{"compound": "hexagonal Ta4Mo3", "space_group": "P6/mmm", "method": "r²SCAN+SOC", "energy of formation [eV/atom]": -0.02}
{"compound": "tetragonal Ag2CuPS4", "space_group": "I-4", "method": "PET-OMAD-S (machine-learned potential)", "elastic constant C44 [GPa]": 23.20, "Poisson's ratio (Hill average)": 0.382, "longitudinal speed of sound in a polycrystal [km/s]": 4.551, "transverse speed of sound in a polycrystal [km/s]": 1.989, "elastic Debye temperature [K]": 249.5}